DFT results

Calculations on the Σ19(116) STGB with a [1-10] tilt axis in bcc-Ta with DFT (r2SCAN) (remark: not checked against measurements) yield an ideal work of separation referenced to relaxed pristine surfaces of 4.32 J/m^2 and a bulk W_sep on the GB planes of 5.76 J/m^2.
Calculations on the Σ25 (430)[001] symmetric tilt grain boundary in diamond-cubic Si with DFT (r2SCAN) (remark: not checked against measurements; may depend on the cell's size) yield an ideal work of separation referenced to relaxed pristine surfaces of 2.72 J/m^2.